Computed values

amorphous InGaZnO_x (In/Ga/Zn molar ratio 2/1/3), H atom (neighbours Ga at 1.59 Å (which has 3 O); nearest O at 2.56 and 2.75 Å) at an O vacancy holding one H (charge -1; as H on metal; the missing O was bonded to 2 In and 1 Ga; nearest metals Ga at 2.0 Å, In at 2.4 Å, In at 2.4 Å, Zn at 3.1 Å and Ga at 3.1 Å)
functional: DFT-r2SCAN
remark: such values missed their lab check, which had only other elements; a learned potential made the glass; it may ionize in a larger cell; metals trap two of the electrons, and in HSE06 such forms are almost never as stable as charge +1; includes a lasting rearrangement of the glass
quadrupolar coupling C_Q(²H): 0.072 MHz
asymmetry parameter η of the electric field gradient tensor: 0.10

amorphous InGaZnO_x (In/Ga/Zn molar ratio 1/4/1), H atom (of a hydroxyl; nearest O at 1.002 and 1.77 Å; its O has Ga at 1.97 Å (which has 4 O), Ga at 2.04 Å (4 O), Zn at 2.09 Å (4 O)) at interstitial H (charge -1; as a hydroxyl; nearest metals Ga at 2.3 Å, Zn at 2.6 Å, Ga at 2.6 Å, In at 2.8 Å and Zn at 2.9 Å)
functional: LAK on r²SCAN geometries
remark: such values missed their lab check, which had only other elements; a learned potential made the glass; metals trap two of the electrons, and in HSE06 such forms are almost never as stable as charge +1; includes a lasting rearrangement of the glass
quadrupolar coupling C_Q(²H): 0.194 MHz
asymmetry parameter η of the electric field gradient tensor: 0.06

amorphous InGaZnO_x (In/Ga/Zn molar ratio 3/2/1), H atom (neighbours Ga at 1.60 Å (which has 3 O), Zn at 1.62 Å (3 O); nearest O at 2.53 and 2.55 Å) at an O vacancy holding one H (charge +1; as H on metal; the missing O was bonded to 1 In, 1 Ga and 2 Zn; nearest metals Ga at 1.9 Å, Zn at 2.3 Å, In at 2.5 Å, Zn at 2.6 Å and Ga at 3.2 Å)
functional: DFT-r2SCAN
remark: such values missed their lab check, which had only other elements; a learned potential made the glass; includes a lasting rearrangement of the glass
quadrupolar coupling C_Q(²H): 0.090 MHz
asymmetry parameter η of the electric field gradient tensor: 0.43

amorphous In-Zn oxide (In:Zn = 1:2), H atom (neighbours Zn at 1.71 Å (which has 3 O), In at 2.04 Å (4 O), In at 2.13 Å (5 O); nearest O at 2.66 and 2.67 Å) at an O vacancy holding one H (charge -1; as H on metal; the missing O was bonded to 3 In and 2 Zn; nearest metals In at 1.8 Å, Zn at 2.1 Å, In at 2.3 Å, In at 2.8 Å and Zn at 2.9 Å)
functional: DFT-r2SCAN
remark: such values missed their lab check, which had only other elements; a learned potential made the glass; it may ionize in a larger cell; metals trap two of the electrons, and in HSE06 such forms are almost never as stable as charge +1; the sign means little, as η is near 1
quadrupolar coupling C_Q(²H): 0.041 MHz
asymmetry parameter η of the electric field gradient tensor: 0.91